Simulation summary

lanthanum yttrium scandium oxide La$_2$YScO$_6$ in R3, #146
functional: PBE
enthalpy of mixing ΔH$_{mix}$ from the R3 end members Y$_3$ScO$_6$ and La$_3$ScO$_6$: -39.35 meV atom⁻¹